Crystal, Space group, System, Theory, Result
Li-Ir-Al compound LiIr2Al, "Fm-3m, #225", (110) facet, r2SCAN, work function φ 4.35 eV
zincblende mercury selenide, -, (001) facet, PBE, γ_surf 0.10 J/m2
K4ZnP2 (potassium zinc phosphide), "R-3m, #166", -, r2SCAN+rVV10, magnetic moment per atom 0.00 μB per atom
BaRh4Al2As2 (barium rhodium aluminum arsenide), "I4/mmm, #139", -, r2SCAN, calculated electronic band gap 0.00 eV